Computed values

Within r2SCAN+rVV10, cubic LaRu$_{2}$(110) on top of orthorhombic YAlO$_{3}$(001) is found to have a shortest interfacial contact distance of 2.14 Å and an interface dipole Δ of -0.0712 eV.
Within r2SCAN+rVV10, cubic RuAl(100) on top of tetragonal Cu$_{2}$CdGeSe$_{4}$(001) is found to have a shortest interfacial contact distance of 2.41 Å and an interface dipole Δ of -0.00115 eV.
hexagonal NbSe$_{2}$(0001) on top of InSe(0001) (P-6m2) was studied in r2SCAN+rVV10, where its shortest interfacial contact distance equals 3.52 Å and its interface dipole Δ equals 0.249 eV.
Within r2SCAN+rVV10, hexagonal Co(10-10) on top of cubic MnS(100) is found to have a shortest interfacial contact distance of 2.38 Å and an interface dipole Δ of 1.33 eV.
I4/m Ti5Se4(110) on P-3m1 La2O2Se(0001) was studied in r2SCAN+rVV10, where its shortest interfacial contact distance equals 1.93 Å and its interface dipole Δ equals 1.19 eV.
Within r2SCAN+rVV10, fcc Au(111) on top of trigonal La$_{2}$O$_{3}$(0001) is found to have a shortest interfacial contact distance of 2.40 Å and an interface dipole Δ of 1.17 eV.
tetragonal TiAlN$_{2}$(001) [rock salt (100)] on top of rhombohedral InGaZnO$_{4}$(11-20) was studied in r2SCAN+rVV10, where its shortest interfacial contact distance equals 1.79 Å and its interface dipole Δ equals -2.27 eV.
Within r2SCAN+rVV10, Im-3m W(110) on I4/mmm Ba4Sb2O(001), fit 2 is found to have a shortest interfacial contact distance of 2.89 Å and an interface dipole Δ of 2.66 eV.
bcc Nb(110) on top of tetragonal MgF$_{2}$(100), lattice match 2 was studied in r2SCAN+rVV10, where its shortest interfacial contact distance equals 2.18 Å and its interface dipole Δ equals 0.212 eV.
orthorhombic RuB$_{2}$(110) on top of tetragonal AgAlSe$_{2}$(110) was studied in r2SCAN+rVV10, where its shortest interfacial contact distance equals 2.18 Å and its interface dipole Δ equals 0.577 eV.
Within r2SCAN+rVV10, hcp Tl(10-10) on top of orthorhombic Bi$_{2}$SiO$_{5}$(100) is found to have a shortest interfacial contact distance of 2.51 Å and an interface dipole Δ of -0.643 eV.
face-centered cubic Ag(111) on top of α-SrTa$_{2}$O$_{6}$(100) was studied in r2SCAN+rVV10, where its shortest interfacial contact distance equals 2.41 Å and its interface dipole Δ equals 1.11 eV.
orthorhombic AuSn$_{4}$(010) on top of cubic BaZrO$_{3}$(100) was studied in r2SCAN+rVV10, where its shortest interfacial contact distance equals 2.16 Å and its interface dipole Δ equals 1.20 eV.
cubic SrTe(100) on top of cubic BP(100), lattice match 2 was studied in r2SCAN+rVV10, where its shortest interfacial contact distance equals 2.82 Å.
tetragonal Ti$_{5}$Si$_{4}$(001) on top of Ruddlesden-Popper Ba$_{2}$ZrS$_{4}$(001) was studied in r2SCAN+rVV10, where its shortest interfacial contact distance equals 2.30 Å and its interface dipole Δ equals 0.673 eV.
fcc Pt(100) on top of orthorhombic Ca$_{2}$SiO$_{4}$(100) was studied in r2SCAN+rVV10, where its shortest interfacial contact distance equals 2.18 Å and its interface dipole Δ equals 3.05 eV.
cubic LaCd(100) on top of cubic ScPdSb(100), lattice match 2 was studied in r2SCAN+rVV10, where its shortest interfacial contact distance equals 2.82 Å and its interface dipole Δ equals -1.02 eV.
Within r2SCAN+rVV10, orthorhombic IrSi(011) on top of C-type Dy$_{2}$O$_{3}$(110) is found to have a shortest interfacial contact distance of 1.72 Å and an interface dipole Δ of 2.62 eV.
Within r2SCAN+rVV10, trigonal Ti$_{6}$O(10-10) on top of hexagonal MoTe$_{2}$(0001) is found to have a shortest interfacial contact distance of 2.61 Å and an interface dipole Δ of -0.992 eV.
Cmcm TiSi2(010) on R-3m Sb2Te3(0001) was studied in r2SCAN+rVV10, where its shortest interfacial contact distance equals 2.70 Å and its interface dipole Δ equals -0.638 eV.
P63/mmc Ti3Al(0001) on R-3 CaPdF6(01-12) was studied in r2SCAN+rVV10, where its shortest interfacial contact distance equals 1.82 Å and its interface dipole Δ equals -2.25 eV.
hexagonal PtSb(10-11) on top of cubic MgSe$_{2}$(100) was studied in r2SCAN+rVV10, where its shortest interfacial contact distance equals 2.48 Å and its interface dipole Δ equals 0.0705 eV.
Within r2SCAN+rVV10, cubic Nb$_{3}$Ge(100) on top of pyrochlore La$_{2}$Sn$_{2}$O$_{7}$(100) is found to have a shortest interfacial contact distance of 1.94 Å.
Within r2SCAN+rVV10, hexagonal Dy(10-10) on top of cubic BaTe(100) is found to have a shortest interfacial contact distance of 3.09 Å and an interface dipole Δ of 0.889 eV.